At the HISS level, ZrTiAs(100) in I4/mmm (film thickness 5.6 Å) (remark: doubtful: it includes the strain energy of another functional's geometry) shows a surface energy of 2.2 J/m2.
At the DFT (r2SCAN) level, a Sn substitutional on In (Sn<sub>In</sub>) in Mg<sub>2</sub>Rh<sub>3</sub>In in P4/mmm (1/4 substitution) shows a density of states within about 0.4 eV of the Fermi level of 0.392 states/eV per atom.
At the DFT-PBEsol level, ScAuCuGa in F-43m shows an elastic constant C44 of 39.14 GPa and a Poisson's ratio (Hill average) of 0.425.
According to DFT (r2SCAN), BaScCuSe<sub>3</sub>(010) in P2<sub>1</sub>/m (film thickness 8.0 Å) has an electron affinity of 3.0 eV.
According to hybrid DFT (HSE06), Cs2CuBrCl6 in I4/mmm has a computed band gap of 1.6 eV.
At the DFT-PBEsol level, a neutral missing Te atom (v<sub>Te</sub>) in La<sub>5</sub>Ge<sub>2</sub>Te in Fmmm (32 atoms/cell) shows a density of states within about 0.4 eV of the Fermi level of 1.116 states/eV per atom.
At the SCAN0 level, PbGeSn<sub>4</sub>S<sub>4</sub>TeSe in Cm shows a computed band gap of 2.0 eV.
According to r2SCAN+rVV10, Mn substituting for Zn in kesterite Cu2ZnGeS4 in I-4 (1 in 5) (remark: doubtful: it includes the strain energy of another functional's geometry) has a substitution energy of -0.2 eV.
At the rVV10 level, Cu2AgSn3Sb3 in R3 shows a volume of 26 Å³/atom.
According to DFT-PBEsol, a neutral missing Sn atom (v<sub>Sn</sub>) in La<sub>2</sub>PbSnO<sub>6</sub> in R3 (40-atom supercell, referenced to the pure elements) has a defect formation energy of 5.3 eV.
According to GAM, Bi substituting for Al (next to 3 C) in Al6C3N2 in R-3m (1 in 18) (remark: doubtful: it includes the strain energy of another functional's geometry) has a substitution energy of 5.2 eV.
At the DFT (r2SCAN) level, a neutral missing Ti atom (v<sub>Ti</sub>) in Na<sub>2</sub>TiGeO<sub>5</sub> in P4/nmm (36 atoms/cell) (remark: doubtful: differences from other cells or methods may come from unequal k-meshes, smearings or other settings) shows a largest spin moment on one atom of 1.444 μB.
At the DFT-PBEsol level, a Fe substitutional on Co (Fe<sub>Co</sub>) (7-fold site) in Ta<sub>4</sub>Co<sub>5</sub>Sb<sub>5</sub> in I-4 (1/10 substitution) shows a net spin moment of the cell of 1 μB and a largest spin moment on one atom of 0.809 μB.
According to DFT (r2SCAN), a Pt substitutional on Pd (Pt<sub>Pd</sub>) in LaPdGa in P-6m2 (16.7% Pt doping) has a lattice constant a of 4.469 Å, a lattice constant c of 3.987 Å, a mean distance from the doped site to its 3 nearest neighbours of 2.581 Å and a change in volume per atom of -0.108 %.
According to hybrid DFT (HSE06), TiGeO<sub>4</sub>(110) in C2/m (film thickness 7.0 Å) has an ionization energy of 8.8 eV.
At the HSE06+D3(BJ) level, a sheet of ZrVSe4 in P2/m (1 layer) shows a density of states within about 0.2 eV of the Fermi level of 0.228 states/eV per atom, a spin polarisation near the Fermi level of 54.57 % and a largest spin moment on one atom of 1.707 μB.
According to rVV10, a neutral missing S atom (v<sub>S</sub>) (site 3 of 3) in Sn<sub>4</sub>S<sub>3</sub>Se<sub>4</sub>Te in Pm (24-atom supercell, referenced to the pure elements) has a defect formation energy of 1.4 eV.
At the DFT (r2SCAN) level, SrMgPd<sub>2</sub>Ga(100) in I-4m2 (film thickness 6.3 Å) shows a work function of 3.6 eV.
At the r2SCAN+rVV10 level, a neutral missing Rb atom (v<sub>Rb</sub>) in Rb<sub>2</sub>MgMnF<sub>6</sub> in P4/mmm (30 atoms/cell) (remark: not the ground state) shows a net spin moment of the cell of 14 μB and a largest spin moment on one atom of 4.236 μB.
At the hybrid DFT (HSE06) level, YO(11-20) in R-3m (film thickness 10.7 Å) shows a work function of 2.6 eV.
According to DFT (r2SCAN), a (10-11)-oriented film of YSi<sub>2</sub> (ca. 8 Å thick, outermost silicon exchanged for germanium) (remark: doubtful) has a density of states within about 0.2 eV of the Fermi level of 0.328 states/eV per atom.
At the HISS level, La<sub>2</sub>FePdO<sub>6</sub>(11-20) in R-3 (film thickness 11.3 Å) (remark: not the ground state; doubtful) shows a computed band gap of 0.6 eV.
At the DFT (r2SCAN) level, neutral Y on the Mg site (Y<sub>Mg</sub>) in Mg<sub>2</sub>YAg in Cmcm (32 atoms/cell) shows a density of states within about 0.4 eV of the Fermi level of 0.629 states/eV per atom.
According to rVV10, an ultrathin sheet of InClBr<sub>2</sub> in P1 (layer number N = 1) has an electron affinity of 4.7 eV.